With RPBE//r²SCAN+rVV10, we obtain for dicarbonyl(cyclopentadienyl)(ethyl)ruthenium adsorbed on bare cubic TaN(100), distorted (1.54 nm² cell) (remark: not checked against measurements; a structure isn't fully relaxed; its electronic state is in doubt; the ideal slab's distortion is peculiar to this cell) a molecular adsorption energy (negative if bound) of -0.54 eV.
With rev-vdW-DF2//r²SCAN+rVV10, we obtain for bis(ethylcyclopentadienyl)ruthenium adsorbed on a full inhibitor layer of 1,2-ethanedithiol (bound by ethanedithiol → C2H5S2* + ½ H2; 6.1 per nm²), less one molecule per cell, on bare Cu(111) (1.48 nm² cell) (remark: not checked against measurements; the reference layer relaxed to a lower form) a molecular adsorption energy (negative if bound) of -0.75 eV.
Calculations on tetraisopropoxohafnium adsorbed on a full inhibitor layer of aniline (bound by aniline → C6H6N* + ½ H2; 2.7 per nm²), less one molecule per cell, on W(110) (clean surface) (1.48 nm² supercell) with rev-vdW-DF2//r²SCAN+rVV10 (remark: not checked against measurements) yield a molecular adsorption energy (negative if bound) of -0.98 eV.
With r²SCAN+rVV10, we obtain for H2 adsorbed on amorphous WO3 with 4.1 OH per nm² (a model of tungsten's native oxide), carrying the product of Mo(C6H6)2 → Mo(C6H6)* + C6H6 (1.46 nm² supercell) (remark: not checked against measurements; one patch of a glass that a learned potential made; the precursor's own reaction is doubtful) a molecular adsorption energy (negative if bound) of -0.10 eV.
With ωB97M-V//r²SCAN+rVV10, we obtain for tricarbonyl(trimethylenemethane)ruthenium adsorbed on a full inhibitor layer of aniline (bound by aniline → C6H6N* + H*; 2.7 per nm²), less one molecule per cell, on bare amorphous Al2O3 substrate (1.11 nm² supercell) (remark: not checked against measurements; one patch of a glass that a learned potential made) a molecular adsorption energy (negative if bound) of -1.02 eV.
Calculations on HfCl4 adsorbed on aminated monoclinic HfO2(001) with 3.8 × 10¹⁴ cm⁻² bridging NH2 and 3.8 × 10¹⁴ cm⁻² bridging OH (1.06 nm² supercell) with optB88-vdW//r²SCAN+rVV10 (remark: not checked against measurements; the slab has a lower form) yield a molecular adsorption energy (negative if bound) of -2.16 eV.
With rev-vdW-DF2//r²SCAN+rVV10, we obtain for bis(ethylcyclopentadienyl)ruthenium adsorbed on a full inhibitor layer of benzoic acid (bound by PhCOOH → C7H5O2* + ½ H2; 1.9 per nm²) on Ru(0001) (clean surface) (1.57 nm² supercell) (remark: not checked against measurements) a molecular adsorption energy (negative if bound) of -0.84 eV.
With optB88-vdW//r²SCAN+rVV10, we obtain for MoCl5 adsorbed on a full inhibitor layer of p-toluidine (bound by toluidine → C7H8N* + ½ H2; 5.6 per nm²) on bare TiN(100) (1.78 nm² cell) (remark: not checked against measurements; the adsorbed precursor is ionized, so this holds only at about one per cell) a molecular adsorption energy (negative if bound) of -1.27 eV.
With ωB97M-V//r²SCAN+rVV10, we obtain for (1-ethyl-1,4-cyclohexadiene)(ethylbenzene)ruthenium adsorbed on non-crystalline SiO2 with an areal fluorine density of 4.1 atoms nm⁻² (1.45 nm² supercell) (remark: not checked against measurements; crowded by its periodic images; one patch of a glass that a learned potential made; the slab has a lower form) a molecular adsorption energy (negative if bound) of -0.92 eV.
With r²SCAN+rVV10, we obtain for bis(ethylcyclopentadienyl)ruthenium adsorbed on a full inhibitor layer of butylphosphonic acid (bound by BuPO3H2 → PC4H10O3* + H*; 2.8 per nm²), less one molecule per cell, on native cobalt oxide, modelled as wurtzite CoO(0001) with 5.7 bridging OH/nm² (1.40 nm² supercell) (remark: not checked against measurements) a molecular adsorption energy (negative if bound) of -1.13 eV.
With HSE06-D3(BJ)//r²SCAN+rVV10, we obtain for triisobutylaluminium adsorbed on amorphous Si3N4 with 4.3 NH2 and 4.3 NH per 100 Å² of surface (2.33 nm² supercell) (remark: not checked against measurements; one patch of a glass that a learned potential made; the slab has a lower form) a molecular adsorption energy (negative if bound) of -2.15 eV.
With rev-vdW-DF2//r²SCAN+rVV10, we obtain for tricarbonyl(trimethylenemethane)ruthenium adsorbed on a full inhibitor layer of butylphosphonic acid (bound by BuPO3H2 + OH* → PC4H10O3* + H2O; 4.7 per nm²), less one molecule per cell, on amorphous Ta2O5 with 4.7 OH per nm² (1.27 nm² cell) (remark: not checked against measurements; one patch of a glass that a learned potential made; the reference layer relaxed to a lower form; the slab has a lower form) a molecular adsorption energy (negative if bound) of -0.57 eV.
Calculations on tetrakis(dimethylamido)hafnium adsorbed on a full inhibitor layer of (dimethylamino)trimethylsilane (bound by SiMe3(NMe2) + H* → SiC3H9* + C2H7N; 3.4 per nm²), less one molecule per cell, on (OH + H)/Si(100)-(2×1) (1 OH and 1 H per dimer, all OH on the same side of the row) (1.18 nm² supercell) with optB88-vdW//r²SCAN+rVV10 (remark: not checked against measurements) yield a molecular adsorption energy (negative if bound) of -1.14 eV.
Calculations on H2 adsorbed on Cu2O(100) with 5.6 bridging OH per nm² (a model of copper's native oxide), carrying the product of O-H* + Ru(EtCp)(dmpd) → O-Ru(EtCp)* + Hdmpd (1.43 nm² supercell) with HSE06-D3(BJ)//r²SCAN+rVV10 (remark: not checked against measurements; its electronic state is in doubt; the precursor's own reaction is doubtful) yield a molecular adsorption energy (negative if bound) of -0.12 eV.
With rev-vdW-DF2//r²SCAN+rVV10, we obtain for H2 adsorbed on AlN(0001), with NH2 on three in four of the top Al atoms and NH3 on the rest, carrying the product of N-H* + Ru(EtCp)(dmpd) → N-Ru(EtCp)* + Hdmpd (1.00 nm² cell) (remark: not checked against measurements; the polar slab has an unscreened field; the precursor's own reaction is doubtful) a molecular adsorption energy (negative if bound) of -0.13 eV.